DFT results

compound	symmetry	functional	result
Ti2IrZn5	Pbam	DFT (r2SCAN)	width of the hyperbolic region 0.00 eV; average interband ε₂ between 800 and 2500 nm 47
Sc3Zr3NiTe2	P-62m	DFT (r2SCAN)	C_abs/V of a small sphere in water (400–700 nm) 16 μm²/μm³; C_abs/V of a small sphere in water (700–1350 nm) 6.0 μm²/μm³